missing Si atom close to the Si₂N₂O/Si(001) heterointerface, depth 3.5 Å in Si (interface 1), site coordinated by 4 Si | DFT-HSE06 (remark: one site in one model; a nearby site is lower; a lower state of another sort isn't counted; a broken-symmetry spin state; this method missed its lab check) | trap energy ET − EV for the -1/-2 transition, with respect to the a-Si₂N₂O valence band 2.59 eV | depth of the (-1/-2) defect level below the conduction band edge of amorphous Si₂N₂O 2.41 eV